DFT results

Compound; System; Theory; Remark; Density of atomic contacts across the interface between film-side Al and electrode-side N [per nm²]; Minimum Al(film)–N(electrode) interatomic distance d_min [Å]; Mean contact distance between the film's aluminum and the electrode's nitrogen atoms [Å]; Density of atomic contacts across the interface between film-side Sc and electrode-side N [per nm²]; Minimum Sc(film)–N(electrode) interatomic distance d_min [Å]; Mean contact distance between the film's scandium and the electrode's nitrogen atoms [Å]
shorted thin-film capacitor of wurtzite-structured Al0.86Sc0.14N(0001) with N-terminated NbN(111) as top and bottom electrodes; 8 cation planes thick, ordered alloy with zigzag chains of the rarer cation, rock-salt NbN strained to fit the film, single domain, at the interface that the polarization points toward; r2SCAN+rVV10; "not checked against measurements; an electrode reconstructed; an interface reacted"; 8.2; 1.95; 2.04; 3.3; 2.34; 2.37